Simulation summary

β-Ga2O3 (C2/m), N on O's site next to Ti on Ga's site, in its lowest form at each charge by r2SCAN (remark: the pair may not be bound; the supercell may bias an open shell's anisotropy; not checked against measurements) => slope of the formation energy with tensile biaxial strain in the (001) plane (charge +1, Fermi level at the valence band top) -86 meV/%, slope of the formation energy with tensile strain under uniaxial stress along [100] (charge +1, Fermi level at the valence band top) -28 meV/%
β-trisilicon tetranitride, substitutional B on the Si site neighboring substitutional B on the Si site, lowest-energy structure taken separately for each charge by r2SCAN (remark: the supercell may bias an open shell's anisotropy; not checked against measurements) => slope of the formation energy with tensile biaxial strain in the (001) plane (charge -1, Fermi level at the valence band top) 280 meV/%, slope of the formation energy with tensile strain under uniaxial stress along [100] (charge -1, Fermi level at the valence band top, minimum over orientations) 74 meV/%, slope of the formation energy with tensile strain under uniaxial stress along [100] (charge -1, Fermi level at the valence band top, maximum over orientations) 92 meV/%
sapphire (aluminium oxide), substitutional Au on the Al site, lowest-energy structure taken separately for each charge by DD-r2SCAN (remark: the supercell may bias an open shell's anisotropy; not checked against measurements) => slope of the formation energy with tensile biaxial strain in the (001) plane (charge 0) -307 meV/%, slope of the formation energy with tensile strain under uniaxial stress along [100] (charge 0) -108 meV/%
ferroelectric orthorhombic hafnium dioxide, substitutional C on the O site, lowest-energy structure taken separately for each charge by DD-r2SCAN (remark: the supercell may bias an open shell's anisotropy; not checked against measurements) => slope of the formation energy with tensile biaxial strain in the (001) plane (charge -1, Fermi level at the valence band top) -175 meV/%, slope of the formation energy with tensile strain under uniaxial stress along [100] (charge -1, Fermi level at the valence band top) -45 meV/%
monoclinic zirconium oxide, substitutional Ru on the Zr site, lowest-energy structure taken separately for each charge by DD-r2SCAN (remark: the supercell may bias an open shell's anisotropy; not checked against measurements) => slope of the formation energy with tensile biaxial strain in the (001) plane (charge 0) 118 meV/%, slope of the formation energy with tensile strain under uniaxial stress along [100] (charge 0) 11 meV/%
cubic indium sesquioxide, substitutional Ru on the In site, lowest-energy structure taken separately for each charge by HSE06 (remark: the supercell may bias an open shell's anisotropy; not checked against measurements) => slope of the formation energy with tensile biaxial strain in the (001) plane (charge 0) 61 meV/%, slope of the formation energy with tensile strain under uniaxial stress along [110] (charge 0, minimum over orientations) 17 meV/%, slope of the formation energy with tensile strain under uniaxial stress along [110] (charge 0, maximum over orientations) 25 meV/%
magnesium monoxide, substitutional B on the Mg site neighboring substitutional F on the O site, lowest-energy structure taken separately for each charge by r2SCAN (remark: the supercell may bias an open shell's anisotropy; not checked against measurements) => slope of the formation energy with tensile biaxial strain in the (001) plane (charge +1, Fermi level at the valence band top, minimum over orientations) -72 meV/%, slope of the formation energy with tensile biaxial strain in the (001) plane (charge +1, Fermi level at the valence band top, maximum over orientations) -27 meV/%, slope of the formation energy with tensile strain under uniaxial stress along [110] (charge +1, Fermi level at the valence band top, minimum over orientations) -66 meV/%, slope of the formation energy with tensile strain under uniaxial stress along [110] (charge +1, Fermi level at the valence band top, maximum over orientations) 15 meV/%
bixbyite yttrium(III) oxide, substitutional Al on the Y site, lowest-energy structure taken separately for each charge by DD-r2SCAN (remark: the supercell may bias an open shell's anisotropy; unreliable, as a carrier is only weakly bound; not checked against measurements) => slope of the formation energy with tensile biaxial strain in the (001) plane (charge -1, Fermi level at the valence band top, minimum over orientations) 79 meV/%, slope of the formation energy with tensile biaxial strain in the (001) plane (charge -1, Fermi level at the valence band top, maximum over orientations) 110 meV/%, slope of the formation energy with tensile strain under uniaxial stress along [110] (charge -1, Fermi level at the valence band top, minimum over orientations) 1 meV/%, slope of the formation energy with tensile strain under uniaxial stress along [110] (charge -1, Fermi level at the valence band top, maximum over orientations) 63 meV/%
sinoite (disilicon dinitride oxide), O antisite on the N site neighboring a Si-site vacancy, lowest-energy structure taken separately for each charge by DD-r2SCAN (remark: the supercell may bias an open shell's anisotropy; not checked against measurements) => slope of the formation energy with tensile biaxial strain in the (001) plane (charge 0) 88 meV/%, slope of the formation energy with tensile strain under uniaxial stress along [100] (charge 0) 46 meV/%
indium gallium zinc oxide (P2/m), substitutional Ag on the Ga site, cation-ordered cell, minimum-energy defect configuration for every charge state by HSEsol (remark: the supercell may bias an open shell's anisotropy; not checked against measurements) => slope of the formation energy with tensile biaxial strain in the (001) plane (charge -1, Fermi level at the valence band top) -196 meV/%, slope of the formation energy with tensile strain under uniaxial stress along [100] (charge -1, Fermi level at the valence band top) -35 meV/%
hexagonal lanthanum(III) oxide, substitutional Si on the La site neighboring an O interstitial, lowest-energy structure taken separately for each charge by DD-r2SCAN (remark: the supercell may bias an open shell's anisotropy; not checked against measurements) => slope of the formation energy with tensile biaxial strain in the (001) plane (charge +2, Fermi level at the valence band top) 242 meV/%, slope of the formation energy with tensile strain under uniaxial stress along [100] (charge +2, Fermi level at the valence band top, minimum over orientations) -9 meV/%, slope of the formation energy with tensile strain under uniaxial stress along [100] (charge +2, Fermi level at the valence band top, maximum over orientations) 75 meV/%
hafnium(IV) silicate (I41/amd), substitutional B on the Si site neighboring H at an interstitial site, lowest-energy structure taken separately for each charge by r2SCAN (remark: the supercell may bias an open shell's anisotropy; not checked against measurements) => slope of the formation energy with tensile biaxial strain in the (001) plane (charge +1, Fermi level at the valence band top) 18 meV/%, slope of the formation energy with tensile strain under uniaxial stress along [100] (charge +1, Fermi level at the valence band top, minimum over orientations) -28 meV/%, slope of the formation energy with tensile strain under uniaxial stress along [100] (charge +1, Fermi level at the valence band top, maximum over orientations) 44 meV/%